According to PBEsol, the band of the N-H stretch of hydrogen-bonded NH bonded to two Si (one mode per cell) at the reacting site after the step N-H* + SiPh(OMe)3 → N-SiPh(OMe)2* + MeOH on (0001)-oriented β-Si$_{3}$N$_{4}$ with 6.0 NH$_{2}$ and 6.0 NH surface species per nm² (1.5 nm² supercell) (remark: not checked against measurements; the product may have lower forms; rough, from few k-points) has an IR intensity per cell summed over both in-plane directions of 1100 km/mol.